crystal; case; functional; remark; result
m-zirconium(IV) oxide; substitutional Pt on the Zr site (Pt_Zr), total magnetization (μB): 1 for q = +1, 0 for q = 0; DFT-r2SCAN; such values missed their lab check; "ħΩ (charge +1, +1/0 configuration coordinate) 40 meV; Franck–Condon shift dFC in charge state 0, from the geometry of charge state +1 0.74 eV; S (q = 0, from the q = +1 geometry) 14; ħΩ (charge 0, +1/0 configuration coordinate) 44 meV; emission linewidth at 0 K for electron capture by the +1 charge state 0.50 eV"
gallium mononitride; substitutional Li on the Ga site adjacent to an interstitial F atom (Li_Ga–F_i), total magnetization (μB): 1 for q = 0, 0 for q = -1; DFT-r2SCAN; "the same atoms are lower as another defect; such values missed their lab check"; "ħΩ (charge 0, 0/-1 configuration coordinate) 31 meV; Franck–Condon shift dFC in charge state -1, from the geometry of charge state 0 0.61 eV; S (q = -1, from the q = 0 geometry) 14; ħΩ (charge -1, 0/-1 configuration coordinate) 39 meV; emission linewidth at 0 K for electron capture by the 0 charge state 0.42 eV"